* ordered Ga0.75Al0.25P in P-43m, No. 215, Cr at the Al position, chemically ordered alloy: DD-RSH-CAM distance from the Cr atom to its nearest neighbour, P (charge +1) 2.35 Å, displacement of the Cr atom from the lattice site (charge +1) 0.02 Å, distance from the Cr atom to its nearest neighbour, P (charge 0) 2.38 Å, displacement of the Cr atom from the lattice site (charge 0) 0.14 Å, distance from the Cr atom to its nearest neighbour, P (charge -1) 2.43 Å, displacement of the Cr atom from the lattice site (charge -1) 0.00 Å